Computed values

## Fe3Ir8, (100) slab, about 8 Å thick ({510} on the underlying cubic axes)
DFT-HSE06 results
net magnetization: 1.1 μ_B/atom

## VNbCSn [P-3m1], neutral C vacancy (next to 6 Nb), 32-atom cell, from the pure elements
DFT-r2SCAN results
remark: doubtful
E_form: 2.0 eV

## monoclinic SrAsH [#11], neutral strontium vacancy, 48-atom cell, from the pure elements
DFT (LDA) results
remark: doubtful: it includes the strain energy of another functional's geometry
E_form: 4.9 eV

## melilite-type Sr2CuSi2O7, potassium replacing strontium, 1 in 8
DFT-HSE06 results
calculated energy separation between the highest filled and lowest empty states: 0.637 eV
net spin magnetic moment per cell: 5 μ_B
max. atomic spin moment ms: 0.885 μ_B